Calculated properties

hexagonal TaSSe in P-6m2, No. 187 by revTPSS -> density of states within about 0.2 eV of the Fermi energy 0.780 states/eV per atom
rhombohedral TiZrC2 in R-3m, No. 166 by DFT (PBE) -> density of states within about 0.2 eV of the Fermi energy 0.155 states/eV per atom, Fermi velocity averaged over the Fermi surface 5.491 10⁵ m/s, ħω_p (directional average) 3.389 eV, Drude plasma frequency for light polarized in the basal plane 3.304 eV, free-carrier plasma energy in the c direction 3.552 eV, (ρλ)_avg over directions 26.61 10⁻¹⁶ Ω m²
tetragonal K2OsCl5Br in I4mm, No. 107, ε_biax = +1.5% in the (001) plane by DFT (PBE) -> density of states within about 0.2 eV of the Fermi energy 0.635 states/eV per atom, spin polarization ratio near the Fermi energy -99.96 %, largest single-site spin moment (m_max) 1.457 μB, strain energy 0.548 meV/atom, average in-plane stress (tensile positive) 0.234 GPa
orthorhombic PdIn2Zn in Pmm2, No. 25 by DFT (PBEsol) -> density of states within about 0.2 eV of the Fermi energy 0.304 states/eV per atom, Fermi velocity averaged over the Fermi surface 8.672 10⁵ m/s
trigonal Ge2Ga2S5 in P-3m1, No. 164 by DFT (r2SCAN) -> density of states within about 0.2 eV of the Fermi energy 0.083 states/eV per atom
orthorhombic InV2CoH6 in Amm2, No. 38 by PBEsol+U -> density of states within about 0.2 eV of the Fermi energy 0.446 states/eV per atom
trigonal CrTiMoN3 in P3m1, No. 156 by DFT (LDA) -> density of states within about 0.2 eV of the Fermi energy 0.495 states/eV per atom, spin polarization ratio near the Fermi energy -12.81 %, largest single-site spin moment (m_max) 2.219 μB
MoSi2-type Zr2Pd in I4/mmm by optB88-vdW -> density of states within about 0.2 eV of the Fermi energy 0.724 states/eV per atom, Fermi velocity averaged over the Fermi surface 4.032 10⁵ m/s, isotropic shear modulus μ (Hill approximation) 47.45 GPa, Hill-averaged Young's modulus 126.7 GPa, second-order elastic constant C11 195.7 GPa, second-order elastic constant C12 93.68 GPa
hexagonal TaMoP2Cl2 in P-6m2, No. 187 by DFT (LDA) -> density of states within about 0.2 eV of the Fermi energy 0.659 states/eV per atom
rhombohedral Fe2AsBr in R-3m, No. 166 by DFT (PBEsol) -> density of states within about 0.2 eV of the Fermi energy 1.356 states/eV per atom, Fermi velocity averaged over the Fermi surface 1.793 10⁵ m/s, spin polarization ratio near the Fermi energy -59.99 %
cubic MnFe2Si in Fm-3m, No. 225 by DFT (PBEsol) -> density of states within about 0.2 eV of the Fermi energy 1.003 states/eV per atom, Fermi velocity averaged over the Fermi surface 1.343 10⁵ m/s, spin polarization ratio near the Fermi energy 98.03 %, largest single-site spin moment (m_max) 2.429 μB, ħω_p (directional average) 2.678 eV, (ρλ)_avg over directions 11.94 10⁻¹⁶ Ω m²
cubic Laves phase ZrZn2, at 4 gigapascals by DFT (LDA) -> density of states within about 0.2 eV of the Fermi energy 1.204 states/eV per atom
hexagonal LaGa2 in P6/mmm, No. 191, ε_biax = +1% in the (0001) plane by DFT (PBE) -> density of states within about 0.2 eV of the Fermi energy 0.535 states/eV per atom, Fermi velocity averaged over the Fermi surface 4.683 10⁵ m/s, strain energy 2.230 meV/atom, average in-plane stress (tensile positive) 1.617 GPa
rhombohedral Zr6CN3 in R3, No. 146, +2.25% strain along the [0001] axis, no transverse cell relaxation by DFT (r2SCAN) -> density of states within about 0.2 eV of the Fermi energy 0.607 states/eV per atom, strain energy 8.073 meV/atom, axial stress under uniaxial loading (tensile positive) 7.861 GPa
monoclinic TaTiN2 in Cm, No. 8 by DFT (r2SCAN) -> density of states within about 0.2 eV of the Fermi energy 0.550 states/eV per atom
tetragonal K2CoPtF6 in P4/mmm, No. 123 by DFT (PBEsol) (remark: doubtful: a missing or small moment may come from starting with too little spin, or none) -> density of states within about 0.2 eV of the Fermi energy 0.714 states/eV per atom, spin polarization ratio near the Fermi energy -74.04 %